## IrF6 adsorbed on the Ir(111) surface precovered with 7.8 × 10^14 Si atoms/cm², slab area 1.03 × 10⁻¹⁴ cm² per cell
r²SCAN+rVV10//rev-vdW-DF2 results
remark: the same calculation in rev-vdW-DF2 missed its lab check on clean surfaces; the surface itself rearranges; an adsorbed state may be short-lived; it may split as it lands
adsorption energy (negative if bound): -5.13 eV

## Ni(dmap)2 adsorbed on Al/Ni-terminated NiAl(110), dmap: 1-dimethylamino-2-propoxide
RPBE//rev-vdW-DF2 results
remark: the same calculation in rev-vdW-DF2 missed its lab check
adsorption energy (negative if bound): -0.29 eV
formation energy (against Ni(s), CH4(g), H2O(g), NH3(g) and H2(g)): 12.29 eV